DFT results

Hf$_2$Ir in I4/mmm, (100) facet, t$_{film}$ = 6.5 Å | LDA | calculated bandgap energy 0.0 eV
coesite (SiO$_2$), Bi-on-Si substitution (site 2 of 2), substituted fraction x = 1/8 | r2SCAN+rVV10 (remark: doubtful: it includes the strain energy of another functional's geometry) | substitutional energy 7.8 eV
ordered PbS$_{0.125}$Se$_{0.875}$ in Pmmm, neutral vacancy on the Pb sublattice (site 4 of 4), calculated in a cell of 32 atoms | BLYP (remark: doubtful: the moment doesn't fit the electron count, so bands are partly filled on this k-mesh) | net spin magnetic moment per cell 0.715 Bohr magnetons | maximum atom-resolved spin moment 0.051 Bohr magnetons
Cs2Al2P2O9 in P-1, neutral O vacancy (site 4 of 5), 45-atom cell | HISS | calculated largest spacing between adjacent energy levels near the Fermi level 5.976 eV | calculated E$_{LUMO}$ − E$_{HOMO}$ 5.976 eV
NbRhCoGa in I$\bar{4}$m2, neutral antisite Nb on the Rh sublattice, calculated in a cell of 32 atoms | r2SCAN | electronic DOS in a window of about ±0.4 eV centered on the Fermi energy 0.557 states/eV per atom
YTaN$_2$O in Pnma, (100) facet, t$_{film}$ = 11.4 Å | HSE06 | average nearest-neighbour interatomic distance 2.007 angstrom | geometric slab thickness excluding atomic radii 10.47 angstrom | shortest nearest-neighbor distance 1.870 angstrom
alpha-Ti in P6$_3$/mmc, (10$\bar{1}$1) facet, t$_{film}$ = 6.6 Å | r2SCAN | average nearest-neighbour interatomic distance 2.802 angstrom | geometric slab thickness excluding atomic radii 4.670 angstrom | shortest nearest-neighbor distance 2.792 angstrom
YbNi$_2$Ge$_2$ in I4/mmm | r2SCAN | V/N 16 Å3/atom
Cu$_4$ZnSn in F$\bar{4}$3m, Cd-on-Sn substitution, substituted fraction x = 1/4 | PBEsol (remark: doubtful) | substitutional energy 0.4 eV
Ra$_2$MgF$_6$ in I4/mmm, neutral vacancy on the Ra sublattice, relative to the pure elements, supercell of 45 atoms | MS2 (remark: doubtful: it includes the strain energy of another functional's geometry) | formation energy E$_f$ 13.0 eV
Na3As-type Na$_3$P, neutral vacancy on the Na sublattice (9-fold site), calculated in a cell of 24 atoms | PBE0 (remark: doubtful: a hybrid seldom loses a moment, so this one has probably kept a false state from its start) | calculated largest spacing between adjacent energy levels near the Fermi level 1.242 eV | calculated E$_{LUMO}$ − E$_{HOMO}$ 0.000 eV | net spin magnetic moment per cell 0.000 Bohr magnetons | maximum atom-resolved spin moment 0.001 Bohr magnetons
Sr2Cu4GaSn3 in P-4m2, neutral Ga-on-Sn antisite (4-fold site), 30-atom cell | TM | electronic DOS in a window of about ±0.4 eV centered on the Fermi energy 0.433 states/eV per atom
Hg3ZnS2Se2 in Pmm2, neutral Se vacancy, 32-atom cell, from the pure elements | PBEsol | formation energy E$_f$ 1.5 eV
AuGaBrI$_3$ in P1, nanosheet, 1 ML | HSE06+D3(BJ) | calculated minimum vertical band gap 3.425 eV
Ca$_3$InNSb$_2$ in Immm, neutral antisite Sb on the In sublattice, calculated in a cell of 35 atoms | LDA | electronic DOS in a window of about ±0.4 eV centered on the Fermi energy 0.163 states/eV per atom
GaAl$_4$P$_2$As$_3$ in R3m | PBEsol | shear sound speed (polycrystalline) 3.481 km/s | Debye temperature from elastic constants 412.4 K
ordered Hf$_{0.25}$Ti$_{1.75}$N in Imm2, (010) facet, t$_{film}$ = 3.5 Å | HISS | calculated bandgap energy 0.0 eV
MgYScAl in F$\bar{4}$3m, neutral antisite Y on the Al sublattice, calculated in a cell of 32 atoms | r2SCAN | average outward breathing displacement of the defect's nearest neighbours 0.074 angstrom | maximum host-atom displacement Δr$_{max}$ 0.184 angstrom
Ni$_3$Sb in Pm$\bar{3}$m, (111) facet, t$_{film}$ = 8.5 Å | LDA | electronic DOS in a window of about ±0.2 eV centered on the Fermi energy 0.734 states/eV per atom
Y8Pt3PSe4 in R-3m, neutral Se vacancy (site 2 of 2), 32-atom cell | r2SCAN | electronic DOS in a window of about ±0.4 eV centered on the Fermi energy 0.664 states/eV per atom
Fe$_6$BSi$_2$ in P$\bar{6}$2m | PBEsol | electronic DOS in a window of about ±0.4 eV centered on the Fermi energy 0.715 states/eV per atom | near-E$_F$ spin polarization -40.66 % | maximum atom-resolved spin moment 2.142 Bohr magnetons | MAE per atom (> 0 for easy axis) 0.020 meV atom⁻¹ | magnetocrystalline anisotropy constant K (K > 0 for an easy axis) 0.311 MJ/m³ | orbital magnetic moment of the most magnetic element 0.046 Bohr magnetons
Cs2AgAuTe2 in P-6m2, Sr substituting for Cs, 1 in 8 | PBEsol | calculated E$_{LUMO}$ − E$_{HOMO}$ 0.000 eV
fluorite-type CoSi$_2$, Fe-on-Si substitution, substituted fraction x = 1/32 | PBEsol | electronic DOS in a window of about ±0.4 eV centered on the Fermi energy 0.388 states/eV per atom | near-E$_F$ spin polarization 3.19 % | net spin magnetic moment per cell 2.001 Bohr magnetons | maximum atom-resolved spin moment 1.833 Bohr magnetons
Fe$_5$Ni$_7$ in C2/m, (100) facet, t$_{film}$ = 10.5 Å | PBEsol | net spin moment 1.5 Bohr magnetons per atom